1. Ba2AgIn2 (C2/m): r2SCAN number of 5p electrons per barium atom in filled states 6.0, centroid of the occupied Ba 5p PDOS (EF = 0) -14.21 eV, number of 4d electrons per silver atom in filled states 9.8, centroid of the occupied Ag 4d PDOS (EF = 0) -4.95 eV, number of 5s electrons per indium atom in filled states 1.4, centroid of the occupied In 5s PDOS (EF = 0) -5.29 eV
2. ZnSnSb2 (P-4m2): r²SCAN+rVV10 number of 3d electrons per zinc atom in filled states 10, centroid of the occupied Zn 3d PDOS (EF = 0) -7.35 eV, number of 5s electrons per tin atom in filled states 1.4, centroid of the occupied Sn 5s PDOS (EF = 0) -8.11 eV, number of 5p electrons per tin atom in filled states 2.4, number of 5s electrons per antimony atom in filled states 1.7
3. Tl₂Co(SeO₄)₂·6H₂O (P2₁/c): r²SCAN+U number of 6s electrons per thallium atom in filled states 2.0, Tl 6s-band center vs. VBM (occupied states) -2.84 eV, number of 6p electrons per thallium atom in filled states 0.4, Tl 6p-band center vs. VBM (occupied states) -2.96 eV, number of 3d electrons per cobalt atom in filled states 7.2, Co 3d-band center vs. VBM (occupied states) -1.93 eV
4. Mg₂SnNb₂O₈ (C2/c): r2SCAN number of 5s electrons per tin atom in filled states 1.8, Sn 5s-band center vs. VBM (occupied states) -3.70 eV, number of 5p electrons per tin atom in filled states 0.8, Sn 5p-band center vs. VBM (occupied states) -4.60 eV, number of 4d electrons per niobium atom in filled states 2.5, Nb 4d-band center vs. VBM (occupied states) -4.85 eV
5. weberite Na₂CuFeF₇ (C2/c): r²SCAN+U number of 3d electrons per copper atom in filled states 9.1, Cu 3d-band center vs. VBM (occupied states) -2.91 eV, number of 3d electrons per iron atom in filled states 5.5, Fe 3d-band center vs. VBM (occupied states) -5.97 eV, number of 2p electrons per fluorine atom in filled states 5.7, F 2p-band center vs. VBM (occupied states) -3.14 eV
6. BaCuZnP₂ (C2/m): r2SCAN number of 3p electrons per phosphorus atom in filled states 4.5, centroid of the occupied P 3p PDOS (EF = 0) -2.64 eV
7. CaLa2Pt4Ga3 (P-4m2): r2SCAN number of 5d electrons per lanthanum atom in filled states 2.0, centroid of the occupied La 5d PDOS (EF = 0) -2.78 eV, number of 4f electrons per lanthanum atom in filled states 0.2, centroid of the occupied La 4f PDOS (EF = 0) -2.24 eV, number of 5d electrons per platinum atom in filled states 9.0, centroid of the occupied Pt 5d PDOS (EF = 0) -3.51 eV
8. Fr2Cd2Te2S (C2/m): r²SCAN+rVV10 number of 3p electrons per sulfur atom in filled states 5.3, S 3p-band center vs. VBM (occupied states) -1.16 eV